{"compound": "ordered AgTe₀.₅S₁.₅", "space_group": "P1̄", "method": "HSE", "computed band gap [eV]": 0.9}
{"compound": "LiNbO3-type PbNiO₃", "system": "start: HSE06", "method": "G0W0 from HSE06", "band gap by G0W0 from HSE06 [eV]": 1.37, "least direct gap within one spin by G0W0 from HSE06 [eV]": 1.46, "splitting of the conduction edge between the spins by G0W0 from HSE06 [eV]": 0.00, "splitting of the valence edge between the spins by G0W0 from HSE06 [eV]": 0.00}
{"compound": "KBeB₂N₃", "space_group": "R3̄c", "method": "r²SCAN", "net magnetic moment [μB per atom]": 0.0}
{"compound": "Li₃P₇", "space_group": "R3m", "method": "r2SCANh", "volume [Å³ per atom]": 21}